Crystal; Case; Method; av. Ta–Cl bond distance [Å]; Mean Ta=O distance [Å]; Average tantalum–hydroxide bond distance [Å]; Count of donated hydrogen bonds to outer-sphere water; Total number of HBs accepted from the outer solvating waters
[TaOCl2(OH)3]2- (solvent: water); S = 0 state in an octahedral environment; B3LYP-D4/C-PCM with 12 explicit outer waters; 2.763; 1.787; 1.970; 3; 11